- tetragonal Sr2ZnMoO6: Boltzmann equation in r2SCAN r2SCAN BTE coherent share of κ_lat at 300 K 34.09 %, lattice thermal conductivity anisotropy ratio κ_max/κ_min at 300 K (BTE, r2SCAN) 1.20, lattice thermal conductivity along the least conductive direction at 300 K (BTE, r2SCAN) 1.63 W/m·K, mean relative phonon linewidth at 300 K (r2SCAN) 7.2 %, average lattice thermal conductivity at 300 K (r2SCAN) 1.73 W/m·K